Fe1 Na1 O7 P2 (P21) by PBE+U -> largest spin moment on one atom 4.380 μB
Ag1 Ca1 Ni1 P2 (I-4m2), same cell size and shape as BaAgNiP2 by PBEsol -> mean distance to the nearest neighbour 2.636 Å, mean distance from the Ca site to its 16 nearest neighbours 3.408 Å
LaYO3 (P3m1) by LDA -> computed band gap 4.0 eV
rock-salt NbC (Fm-3m) by SevenNet-0 (machine-learned potential) -> shear modulus (Hill average) 135.8 GPa, Young's modulus (Hill average) 353.2 GPa, elastic constant C11 591.3 GPa, elastic constant C12 147.6 GPa, elastic constant C44 96.62 GPa [experimental value: shear modulus = 188 GPa (B1, 300 K), Young's modulus = 580 GPa, C11 = 620 GPa (rock salt, single crystal), C12 = 200 GPa (rock salt, single crystal), C44 = 150 GPa (rock salt, single crystal)]
O6 Pb2 Ti1 Zr1 (P4/mmm) by PBEsol -> volume 13 Å³ per atom
Sn2Ge5Si (P3m1), +3.6% shear strain between [0001] and [11-20] by PBE -> density of states within about 0.2 eV of the Fermi level 0.089 states/eV per atom
Cl1 Cs1 H1 K1 (P4mm), -1.2% [001] uniaxial strain by PBEsol -> mean electron effective mass 0.82 electron masses
YScGaN3 (Cmmm) by PBE (remark: doubtful: it includes the strain energy of another functional's geometry) -> formation energy -1.1 eV per atom